Within Boltzmann equation in r2SCAN, chalcopyrite MgGeP₂ is found to have a r2SCAN BTE coherent share of κ_lat at 300 K of 0.93 %, a lattice thermal conductivity anisotropy ratio κ_max/κ_min at 300 K (BTE, r2SCAN) of 1.14, a lattice thermal conductivity along the least conductive direction at 300 K (BTE, r2SCAN) of 22.61 W m-1 K-1, a mean relative phonon linewidth at 300 K (BTE, r2SCAN) of 0.67 % and a Tr(κ_L)/3 (r2SCAN, T = 300 K) of 23.69 W m-1 K-1.
a Si₂Se(010) slab in Cmcm, No. 63 was studied in r2SCAN+D4, where its specific surface energy equals 0.12 J/m².
Within r2SCAN+rVV10, Ag2Al2Te3Se in C2 is found to have a r2SCAN phonon thermal conductivity in the a direction at 300 K from Boltzmann transport theory of 1.11 W m-1 K-1, a lattice contribution to the thermal conductivity along b at 300 K (Boltzmann transport, r2SCAN meta-GGA) of 1.11 W m-1 K-1, a r2SCAN BTE lattice thermal conductivity along c at 300 K of 1.20 W m-1 K-1, a phonon MFP at 50% of cumulative κ_L at 300 K from the Boltzmann transport equation with r2SCAN of 29.8 nm, an isotropic average of the lattice thermal conductivity tensor at 300 K without isotopic disorder (phonon Boltzmann equation, r2SCAN meta-GGA) of 1.11 W m-1 K-1 and a 4ph scattering rate Γ_4ph normalised by the total rate for heat-carrying modes at 300 K (BTE with r2SCAN force constants) of 24.8 %.
RbLiMnTe₂ in I-4m2, No. 119 was studied in Boltzmann equation in r2SCAN+rVV10 (remark: without scattering by spins), where its lattice thermal conductivity anisotropy ratio κ_max/κ_min at 300 K (BTE, r2SCAN) equals 2.21, its lattice thermal conductivity along the least conductive direction at 300 K (BTE, r2SCAN) equals 1.00 W m-1 K-1 and its BTE-calculated mean phonon thermal conductivity κ_ph at 300 K using the r²SCAN functional equals 1.81 W m-1 K-1.
Within revTPSS, Pd₅CuIn₂ in P4/mmm, No. 123 is found to have a net magnetization of 0.00 μB/atom.
Ti₂ReRh in Fm-3m, No. 225 was studied in DFT-r2SCAN, where its K_0 equals 229 GPa.
Within DFT-HSE06, SrLaMgTaO₆ in P2₁, No. 4 is found to have a formation enthalpy of -3.22 eV per atom.
BaZn₃Al₂ in Cmcm, No. 63 was studied in DFT-r2SCAN, where its r2SCAN resistivity of a square wire of width 8 nm at 300 K, including any spin-orbit correction equals 46.6 micro-ohm cm, its electron transport relaxation time τ_tr at 300 K (Drude model, r2SCAN, incl. any SOC correction) equals 11.0 fs, its ρ_ph(77 K) from Ziman's formula (r2SCAN, with any SOC correction) equals 6.43 micro-ohm cm, its intraband plasma energy at the r2SCAN level equals 3.53 eV, its temperature coefficient of the phonon-limited resistivity at 300 K (r2SCAN, with any spin-orbit correction) equals 0.358 % per K and its resistivity along the most resistive direction divided by that along the least resistive (r²SCAN, any spin-orbit correction included) equals 1.56.
Within DFT-PBEsol, CdBeSe2 in I-42d (temperature: 300) is found to have a lattice thermal conductivity along the most conductive direction at 300 K from the Boltzmann transport equation with PBEsol of 8.07 W m-1 K-1, an average lattice thermal conductivity of the isotopically pure crystal at 300 K (BTE, PBEsol) of 7.79 W m-1 K-1, a PBEsol-BTE ratio of four-phonon to total scattering for heat-transporting modes at T = 300 K of 13.1 %, a thermal-conductivity-weighted median phonon mean free path Λ_50 at 300 K (Boltzmann transport, PBEsol) of 185.4 nm, a κ_L along a at 300 K (PBEsol, phonon BTE) of 8.07 W m-1 K-1 and a κ_ph,b (300 K, PBEsol BTE) of 8.07 W m-1 K-1.
Within r2SCAN+rVV10, a GdZnSi₃(131) slab in Cmmm, No. 65 is found to have a workfunction of 3.95 eV.
Zn₂NBr in Pna2₁, No. 33 was studied in DFT-r2SCAN, where its calculated density equals 5.17 g/cm3, its energy relative to competing phases equals -105 meV/atom and its cohesive energy (E_coh) equals 2.78 eV per atom.
Ba₂Ru₇O₁₈ in P-1, No. 2 was studied in Meep, on r2SCAN with the gap of HSE06, where its wire-grid polarisation extinction ratio for 365 nm light equals 12.6 dB and its optical transmission through the wire-grid polarizer (WGP) at 365 nm equals 64 %.